DFT results

MoTi4Te4 (I4/m) was studied in GGA-PBEsol, where its crystallographic density Dx equals 7.19 g/cm³, its E_hull (compound itself excluded from the hull) equals -7 meV/atom and its electronic density of states at the Fermi level N(EF) equals 0.63 per eV per atom. Within r²SCAN, Bi4ZnPr2 (P-4m2) (remark: 4f moments left out) is found to have a magnetic moment of 0.00 μ_B/atom.